First-principles data

Crystal	System	Theory	Remark	Nuclear quadrupole coupling constant C_Q of ²H [MHz]	EFG tensor asymmetry
non-crystalline In-Ga oxide of metal composition In:Ga = 3:1	H atom (of a hydroxyl; nearest O at 0.972 and 2.11 Å; its O has In at 2.25 Å (which has 6 O), In at 2.25 Å (6 O), In at 2.63 Å (6 O)) at interstitial H (charge +1; as a hydroxyl; nearest metals Ga at 2.5 Å, In at 2.5 Å, In at 2.6 Å, In at 2.6 Å and In at 3.1 Å)	HSE06 on r²SCAN geometries	such values missed their lab check, which had only other elements; a learned potential made the glass	0.276	0.05
amorphous mixed oxide of indium, gallium and zinc in the atomic proportions 3:1:1	H atom (of a hydroxyl; nearest O at 0.984 and 1.82 Å; its O has Ga at 2.07 Å (which has 5 O), Ga at 2.23 Å (6 O), In at 2.26 Å (6 O)) at interstitial H (charge -1; as a hydroxyl; nearest metals Ga at 2.5 Å, In at 2.7 Å, Ga at 2.7 Å, In at 2.9 Å and Ga at 3.1 Å)	LAK on r²SCAN geometries	such values missed their lab check, which had only other elements; a learned potential made the glass; it may ionize in a larger cell; metals trap two of the electrons, and in HSE06 such forms are almost never as stable as charge +1; includes a lasting rearrangement of the glass	0.234	0.02
amorphous Ga-Zn oxide (Ga:Zn = 1:5)	H atom (of a hydroxyl; nearest O at 0.993 and 2.90 Å; its O has Zn at 2.03 Å (which has 4 O), Zn at 2.07 Å (5 O), Zn at 2.24 Å (4 O)) at interstitial H (charge -1; as a hydroxyl; nearest metals Zn at 2.2 Å, Zn at 2.3 Å, Zn at 2.3 Å, Zn at 2.4 Å and Zn at 2.5 Å)	r2SCAN meta-GGA	such values missed their lab check, which had only other elements; a learned potential made the glass; it may ionize in a larger cell; metals trap two of the electrons, and in HSE06 such forms are almost never as stable as charge +1	0.223	0.06
glassy In2O3	H atom (neighbours In at 1.79 Å (which has 5 O); nearest O at 2.58 and 2.81 Å; H at 2.29 Å) at an O vacancy holding two H (charge 0; as two H on metals; the missing O was bonded to 3 In; nearest metals In at 2.2 Å, In at 2.3 Å, In at 2.4 Å, In at 3.2 Å and In at 3.2 Å)	LAK on r²SCAN geometries	such values missed their lab check, which had only other elements; a learned potential made the glass	0.055	0.15
non-crystalline Ga-Zn oxide of metal composition Ga:Zn = 2:1	H atom (of a hydroxyl; nearest O at 1.015 and 1.61 Å; its O has Ga at 1.88 Å (which has 4 O), Ga at 1.88 Å (4 O)) at interstitial H (charge +1; as a hydroxyl; nearest metals Ga at 2.4 Å, Ga at 2.6 Å, Zn at 2.6 Å, Ga at 2.6 Å and Zn at 3.2 Å)	LAK on r²SCAN geometries	such values missed their lab check, which had only other elements; a learned potential made the glass	0.159	0.12
non-crystalline In-Ga oxide of metal composition In:Ga = 2:1	H atom (neighbours In at 1.76 Å (which has 5 O), In at 2.43 Å (6 O); nearest O at 2.41 and 2.65 Å) at an O vacancy holding one H (charge -1; as H on metal; the missing O was bonded to 2 In and 1 Ga; nearest metals In at 1.6 Å, Ga at 1.8 Å, In at 2.2 Å, In at 3.5 Å and In at 3.5 Å)	HSE06 on r²SCAN geometries	such values missed their lab check, which had only other elements; a learned potential made the glass; it may ionize in a larger cell; metals trap two of the electrons, and in HSE06 such forms are almost never as stable as charge +1	0.049	0.10
low-density a-InGaZnO4 model with ρ = 5.24 g·cm⁻³	H atom (neighbours Zn at 1.60 Å (which has 3 O); nearest O at 2.89 and 2.90 Å) at an O vacancy with one H 2.8 Å away (charge -1; as H on metal; the missing O was bonded to 2 Ga and 2 Zn; the metals nearest to the vacant site are Ga at 1.5 Å, Ga at 1.6 Å, Zn at 2.5 Å, Zn at 2.8 Å and Ga at 3.6 Å)	LAK on r²SCAN geometries	such values missed their lab check, which had only other elements; a learned potential made the glass; metals trap two of the electrons, and in HSE06 such forms are almost never as stable as charge +1	0.062	0.06
amorphous mixed oxide of indium, gallium and zinc in the atomic proportions 3:1:2	H atom (of a hydroxyl; nearest O at 0.979 and 2.03 Å; its O has In at 2.25 Å (which has 5 O), In at 2.27 Å (5 O), In at 2.51 Å (7 O)) at interstitial H (charge +1; as a hydroxyl; nearest metals Zn at 2.5 Å, In at 2.5 Å, In at 2.8 Å, In at 2.9 Å and Ga at 2.9 Å)	r2SCAN meta-GGA	such values missed their lab check, which had only other elements; a learned potential made the glass	0.259	0.05
non-crystalline Ga-Zn oxide of metal composition Ga:Zn = 5:1	H atom (of a hydroxyl; nearest O at 1.054 and 1.44 Å; its O has Ga at 1.83 Å (which has 4 O), Ga at 1.92 Å (3 O)) at interstitial H (charge -1; as a hydroxyl; nearest metals Ga at 2.3 Å, Ga at 2.4 Å, Ga at 2.6 Å, Ga at 2.7 Å and Zn at 3.1 Å)	r2SCAN meta-GGA	such values missed their lab check, which had only other elements; a learned potential made the glass; metals trap two of the electrons	0.100	0.22
amorphous In-Ga-Zn oxide (In:Ga:Zn = 1:2:1)	H atom (of a hydroxyl; nearest O at 0.972 and 2.21 Å; its O has In at 2.15 Å (which has 6 O), In at 2.36 Å (6 O), In at 2.47 Å (6 O)) at interstitial H (charge -1; as a hydroxyl; nearest metals In at 2.7 Å, In at 2.9 Å, Ga at 3.1 Å, Ga at 3.2 Å and In at 3.2 Å)	r2SCAN meta-GGA	such values missed their lab check, which had only other elements; a learned potential made the glass; metals trap two of the electrons, and in HSE06 such forms are almost never as stable as charge +1; includes a lasting rearrangement of the glass	0.278	0.00
non-crystalline In-Ga oxide of metal composition In:Ga = 1:5	H atom (of a hydroxyl; nearest O at 0.987 and 1.71 Å; its O has Ga at 1.84 Å (which has 4 O), In at 2.15 Å (6 O)) at interstitial H (charge +1; as a hydroxyl; nearest metals Ga at 2.2 Å, Ga at 2.5 Å, In at 2.6 Å, Ga at 2.8 Å and Ga at 3.0 Å)	LAK on r²SCAN geometries	such values missed their lab check, which had only other elements; a learned potential made the glass	0.221	0.15
amorphous mixed oxide of indium, gallium and zinc in the atomic proportions 1:3:2	H atom (of a hydroxyl; nearest O at 0.971 and 2.04 Å; its O has Ga at 1.91 Å (which has 5 O), Zn at 2.07 Å (5 O)) at interstitial H (charge +1; as a hydroxyl; nearest metals Ga at 2.3 Å, Ga at 2.4 Å, Zn at 2.5 Å, Zn at 2.9 Å and Ga at 3.1 Å)	LAK on r²SCAN geometries	such values missed their lab check, which had only other elements; a learned potential made the glass; includes a lasting rearrangement of the glass	0.276	0.08
amorphous In-Ga-Zn oxide (In:Ga:Zn = 2:3:1)	H atom (of a hydroxyl; nearest O at 0.989 and 1.81 Å; its O has In at 2.22 Å (which has 6 O), In at 2.23 Å (6 O), In at 2.27 Å (6 O)) at interstitial H (charge -1; as a hydroxyl; nearest metals In at 2.6 Å, In at 2.7 Å, In at 2.7 Å, In at 2.8 Å and In at 2.9 Å)	r2SCAN meta-GGA	such values missed their lab check, which had only other elements; a learned potential made the glass; it may ionize in a larger cell; metals trap two of the electrons, and in HSE06 such forms are almost never as stable as charge +1; includes a lasting rearrangement of the glass	0.220	0.04
non-crystalline In-Zn oxide of metal composition In:Zn = 1:5	H atom (neighbours Zn at 1.68 Å (which has 3 O), In at 2.21 Å (5 O); nearest O at 2.59 and 2.86 Å) at an O vacancy holding one H (charge +1; as H on metal; the missing O was bonded to 2 In and 2 Zn; nearest metals Zn at 1.9 Å, In at 2.2 Å, In at 2.4 Å, Zn at 2.7 Å and Zn at 3.6 Å)	HSE06 on r²SCAN geometries	such values missed their lab check, which had only other elements; a learned potential made the glass	0.051	0.31
non-crystalline In-Zn oxide of metal composition In:Zn = 5:1	H atom (neighbours In at 1.89 Å (which has 4 O), In at 2.12 Å (5 O); nearest O at 2.73 and 2.84 Å) at an O vacancy holding one H (charge +1; as H on metal; the missing O was bonded to 3 In and 1 Zn; nearest metals In at 2.1 Å, In at 2.2 Å, In at 2.6 Å, Zn at 3.3 Å and In at 3.4 Å)	LAK on r²SCAN geometries	such values missed their lab check, which had only other elements; a learned potential made the glass	0.034	0.71
amorphous Ga-Zn oxide (Ga:Zn = 1:2)	H atom (of a hydroxyl; nearest O at 0.969 and 2.35 Å; its O has Zn at 1.94 Å (which has 4 O), Zn at 2.05 Å (4 O), Zn at 2.25 Å (3 O)) at interstitial H (charge -1; as a hydroxyl; nearest metals Zn at 2.3 Å, Zn at 2.4 Å, Zn at 2.4 Å, Zn at 2.7 Å and Ga at 2.9 Å)	r2SCAN meta-GGA	such values missed their lab check, which had only other elements; a learned potential made the glass; it may ionize in a larger cell; metals trap two of the electrons, and in HSE06 such forms are almost never as stable as charge +1; includes a lasting rearrangement of the glass	0.291	0.05
amorphous mixed oxide of indium, gallium and zinc in the atomic proportions 10:1:1	H atom (neighbours Zn at 1.54 Å (which has 3 O), Ga at 1.83 Å (4 O); nearest O at 2.22 and 2.55 Å) at an O vacancy with one H 3.3 Å away (charge -1; as H on metal; the missing O was bonded to 2 Ga and 1 Zn; the metals nearest to the vacant site are Ga at 1.6 Å, In at 2.0 Å, Ga at 2.2 Å, Zn at 3.3 Å and In at 3.7 Å)	HSE06 on r²SCAN geometries	such values missed their lab check, which had only other elements; a learned potential made the glass; it may ionize in a larger cell; metals trap two of the electrons, and in HSE06 such forms are almost never as stable as charge +1; includes a lasting rearrangement of the glass	0.085	0.29
non-crystalline Ga-Zn oxide of metal composition Ga:Zn = 1:1	H atom (of a hydroxyl; nearest O at 0.983 and 1.71 Å; its O has Ga at 1.93 Å (which has 5 O), Zn at 2.02 Å (5 O), Zn at 2.14 Å (4 O)) at interstitial H (charge +1; as a hydroxyl; nearest metals Zn at 2.3 Å, Ga at 2.6 Å, Ga at 2.6 Å, Zn at 2.6 Å and Zn at 2.7 Å)	LAK on r²SCAN geometries	such values missed their lab check, which had only other elements; a learned potential made the glass	0.225	0.06
amorphous mixed oxide of indium, gallium and zinc in the atomic proportions 4:1:1	H atom (neighbours Zn at 1.62 Å (which has 3 O), In at 2.14 Å (6 O); nearest O at 2.55 and 2.73 Å) at an O vacancy holding one H (charge -1; as H on metal; the missing O was bonded to 3 In and 1 Zn; nearest metals In at 1.9 Å, Zn at 2.2 Å, In at 2.3 Å, In at 2.5 Å and Ga at 3.2 Å)	r2SCAN meta-GGA	such values missed their lab check, which had only other elements; a learned potential made the glass; it may ionize in a larger cell; metals trap two of the electrons, and in HSE06 such forms are almost never as stable as charge +1	0.049	0.37
amorphous mixed oxide of indium, gallium and zinc in the atomic proportions 1:4:1	H atom (of a hydroxyl; nearest O at 0.973 and 1.98 Å; its O has Zn at 1.91 Å (which has 4 O), In at 2.18 Å (6 O)) at interstitial H (charge +1; as a hydroxyl; nearest metals Zn at 2.4 Å, Ga at 2.6 Å, In at 2.7 Å, Ga at 2.9 Å and Ga at 3.3 Å)	HSE06 on r²SCAN geometries	such values missed their lab check, which had only other elements; a learned potential made the glass	0.273	0.04
glassy Ga2O3	H atom (of a hydroxyl; nearest O at 0.983 and 1.81 Å; its O has Ga at 1.87 Å (which has 4 O), Ga at 1.98 Å (5 O)) at interstitial H (charge +1; as a hydroxyl; nearest metals Ga at 2.4 Å, Ga at 2.5 Å, Ga at 2.8 Å, Ga at 3.0 Å and Ga at 3.1 Å)	r2SCAN meta-GGA	such values missed their lab check, which had only other elements; a learned potential made the glass; includes a lasting rearrangement of the glass	0.238	0.07
amorphous In-Ga-Zn oxide (In:Ga:Zn = 5:1:3)	H atom (neighbours Zn at 1.73 Å (which has 4 O), Zn at 1.94 Å (4 O), In at 2.27 Å (5 O); nearest O at 2.54 and 2.55 Å) at interstitial H (charge -1; as H on metal; nearest metals Zn at 1.7 Å, Zn at 1.9 Å, In at 2.3 Å, Ga at 2.4 Å and Zn at 3.1 Å)	HSE06 on r²SCAN geometries	such values missed their lab check, which had only other elements; a learned potential made the glass; usually not the lowest form at this charge; the sign means little, as η is near 1	0.028	0.97